First-principles data

formula; case; theory; remark; result
CO2 adsorbed on the α-cristobalite SiO2 (101) surface with 2.4 OSiMe3 nm⁻² and 2.4 OH nm⁻²; coverage 0.61 per nm², intact; r2SCAN+rVV10; "one of several forms of this termination; at best metastable, as a reacted form is lower in r2SCAN+rVV10"; "E_def(surface) 0.04 eV; E(adsorbate in adsorbed geometry) − E(relaxed free adsorbate) 0.00 eV; interaction energy between the deformed adsorbate and the deformed surface -0.43 eV; nonlocal dispersion contribution to the adsorption energy -0.19 eV; ΔZPVE upon adsorption 0.02 eV; highest adsorbate harmonic frequency 2413 cm⁻¹"
GeCl4 adsorbed on bare TiN(100); coverage 0.86 per nm², intact; r2SCAN+rVV10; partly dissociated, with a bond stretched by over 18%; "E_def(surface) 0.74 eV; E(adsorbate in adsorbed geometry) − E(relaxed free adsorbate) 5.25 eV; interaction energy between the deformed adsorbate and the deformed surface -10.44 eV; nonlocal dispersion contribution to the adsorption energy -0.60 eV; ΔZPVE upon adsorption -0.01 eV; highest adsorbate harmonic frequency 315 cm⁻¹"
WCl5 adsorbate on a bare m-HfO2(-111) slab; coverage 0.76 per nm², intact; r2SCAN+rVV10; -; "E_def(surface) 1.96 eV; E(adsorbate in adsorbed geometry) − E(relaxed free adsorbate) 1.64 eV; interaction energy between the deformed adsorbate and the deformed surface -7.33 eV; nonlocal dispersion contribution to the adsorption energy -0.69 eV; ΔZPVE upon adsorption 0.03 eV; highest adsorbate harmonic frequency 388 cm⁻¹"
HCl adsorbate on a fluorinated m-ZrO2(-111) slab, 18.0 F atoms/nm²; coverage 0.75 per nm², intact; r2SCAN+rVV10; "the surface is metastable, as it has a lower form; a bond of the surface opens"; "E_def(surface) 0.26 eV; E(adsorbate in adsorbed geometry) − E(relaxed free adsorbate) 0.01 eV; interaction energy between the deformed adsorbate and the deformed surface -0.66 eV; nonlocal dispersion contribution to the adsorption energy -0.16 eV; ΔZPVE upon adsorption 0.06 eV; highest adsorbate harmonic frequency 2687 cm⁻¹"
AlCl3 adsorbed on a β-Si3N4(0001) surface terminated with 6.0 NH2 nm⁻² and 6.0 NH nm⁻²; coverage 0.67 per nm², intact; r2SCAN+rVV10; -; "E_def(surface) 0.63 eV; E(adsorbate in adsorbed geometry) − E(relaxed free adsorbate) 0.62 eV; interaction energy between the deformed adsorbate and the deformed surface -3.65 eV; nonlocal dispersion contribution to the adsorption energy -0.32 eV; ΔZPVE upon adsorption 0.03 eV; highest adsorbate harmonic frequency 535 cm⁻¹"
CF2 on am-Al2O3 with a surface OH concentration of 7.2×10¹⁴ cm⁻²; coverage 0.90 per nm², intact; r2SCAN+rVV10; "one small patch, and a learned potential made the glass; the surface is metastable, as it has a lower form; at best metastable, as a reacted form is lower in r2SCAN+rVV10; a bond of the surface opens"; "E_def(surface) 3.34 eV; E(adsorbate in adsorbed geometry) − E(relaxed free adsorbate) 0.31 eV; interaction energy between the deformed adsorbate and the deformed surface -4.94 eV; nonlocal dispersion contribution to the adsorption energy -0.18 eV; ΔZPVE upon adsorption 0.11 eV; highest adsorbate harmonic frequency 1221 cm⁻¹"
TMA on Si(111) terminated by one F per top-layer Si atom; coverage 0.87 per nm², intact; r2SCAN+rVV10; an idealized termination; "E_def(surface) 0.01 eV; E(adsorbate in adsorbed geometry) − E(relaxed free adsorbate) 0.02 eV; interaction energy between the deformed adsorbate and the deformed surface -0.41 eV; nonlocal dispersion contribution to the adsorption energy -0.24 eV"
Ni(PF3)4 adsorbed on the clean Cu(111) surface; coverage 1.14 per nm², intact; r2SCAN+rVV10; at best metastable, as a reacted form is lower in r2SCAN+rVV10; "E_def(surface) 0.00 eV; E(adsorbate in adsorbed geometry) − E(relaxed free adsorbate) 0.01 eV; interaction energy between the deformed adsorbate and the deformed surface -0.68 eV; nonlocal dispersion contribution to the adsorption energy -0.57 eV"
C2H6 adsorbed on Ru(0001), with a quarter layer of O in hcp hollows (2×2); coverage 0.99 per nm², intact; r2SCAN+rVV10; -; "E_def(surface) 0.02 eV; E(adsorbate in adsorbed geometry) − E(relaxed free adsorbate) 0.05 eV; interaction energy between the deformed adsorbate and the deformed surface -0.60 eV; nonlocal dispersion contribution to the adsorption energy -0.27 eV"
MoO2Cl2/GaAs(110) adsorption system with a bare substrate; coverage 0.74 per nm², intact; r2SCAN+rVV10; -; "E_def(surface) 0.52 eV; E(adsorbate in adsorbed geometry) − E(relaxed free adsorbate) 1.12 eV; interaction energy between the deformed adsorbate and the deformed surface -3.08 eV; nonlocal dispersion contribution to the adsorption energy -0.39 eV; ΔZPVE upon adsorption 0.01 eV; highest adsorbate harmonic frequency 883 cm⁻¹"
SiMe3(NEt2) adsorbed on hydroxylated anatase TiO2(001), with 4.7 terminal OH per nm²; coverage 0.78 per nm², intact; r2SCAN+rVV10; "the real surface's reconstruction is left out; at best metastable, as a reacted form is lower in r2SCAN+rVV10"; "E_def(surface) 0.20 eV; E(adsorbate in adsorbed geometry) − E(relaxed free adsorbate) 0.19 eV; interaction energy between the deformed adsorbate and the deformed surface -1.16 eV; nonlocal dispersion contribution to the adsorption energy -0.63 eV"
HfBr4 adsorbed on bare Mo(110); coverage 0.89 per nm², intact; r2SCAN+rVV10; partly dissociated, with a bond stretched by over 18%; "E_def(surface) 0.28 eV; E(adsorbate in adsorbed geometry) − E(relaxed free adsorbate) 4.23 eV; interaction energy between the deformed adsorbate and the deformed surface -8.56 eV; nonlocal dispersion contribution to the adsorption energy -0.96 eV; ΔZPVE upon adsorption 0.00 eV; highest adsorbate harmonic frequency 231 cm⁻¹"
atomic N adsorbed on 4H-SiC(0001), with one OH on each top Si atom; coverage 1.02 per nm²; r2SCAN+rVV10; "an idealized termination; at best metastable, as a reacted form is lower in r2SCAN+rVV10"; "E_def(surface) 0.00 eV; interaction energy between the deformed adsorbate and the deformed surface -0.08 eV; nonlocal dispersion contribution to the adsorption energy -0.05 eV; ΔZPVE upon adsorption 0.01 eV"
MoO2Cl2 adsorbed on W(110), with half a layer of O in threefold hollows (2×1); coverage 0.88 per nm², intact; r2SCAN+rVV10; "partly dissociated, with a bond stretched by over 18%; at best metastable, as a reacted form is lower in r2SCAN+rVV10"; "E_def(surface) 0.48 eV; E(adsorbate in adsorbed geometry) − E(relaxed free adsorbate) 4.05 eV; interaction energy between the deformed adsorbate and the deformed surface -6.94 eV; nonlocal dispersion contribution to the adsorption energy -0.66 eV; ΔZPVE upon adsorption 0.01 eV; highest adsorbate harmonic frequency 702 cm⁻¹"
HNEt2 adsorbed on bare Co(0001); coverage 1.19 per nm², intact; r2SCAN+rVV10; -; "E_def(surface) 0.16 eV; E(adsorbate in adsorbed geometry) − E(relaxed free adsorbate) 0.14 eV; interaction energy between the deformed adsorbate and the deformed surface -1.57 eV; nonlocal dispersion contribution to the adsorption energy -0.48 eV"
atomic Br adsorbed on bare cubic TaN(100), distorted; coverage 0.65 per nm²; r2SCAN+rVV10; "the thin slab distorts; the surface is metastable, as it has a lower form"; "E_def(surface) 0.29 eV; interaction energy between the deformed adsorbate and the deformed surface -4.38 eV; nonlocal dispersion contribution to the adsorption energy -0.17 eV; ΔZPVE upon adsorption 0.02 eV; highest adsorbate harmonic frequency 204 cm⁻¹"